Computed values

* amorphous InGaZnO₄ (a-InGaZnO₄), O atom (bonded to 2 In and 1 Ga; 1.80 Å from the defect) at interstitial H (charge +1; as a hydroxyl; nearest metals In at 2.5 Å, In at 2.7 Å, In at 2.7 Å, Ga at 2.7 Å and Ga at 2.8 Å): HSE06 on r²SCAN geometries (remark: such values missed their lab check; a learned potential made the glass) nuclear quadrupole coupling constant C_Q of ¹⁷O 3.25 MHz